Computed values

Formula & System & Theory & Remark & ¹⁷O quadrupolar coupling constant C_Q [MHz] & Quadrupolar asymmetry \\
\hline
a-InGaZnO4 (cooling rate 3 K/ps) & O atom (neighbours Zn at 1.99 Å (which has 4 O), Zn at 2.04 Å (4 O), Zn at 2.08 Å (5 O), In at 2.20 Å (6 O); 2.51 Å from the defect) at interstitial H (charge -1; as H on metal; nearest metals Zn at 1.6 Å, Zn at 1.9 Å, In at 2.5 Å, Zn at 2.7 Å and In at 2.8 Å) & HSE06 on r²SCAN geometries & such values missed their lab check; a learned potential made the glass; usually not the lowest form at this charge; includes a lasting rearrangement of the glass & 2.48 & 0.87 \\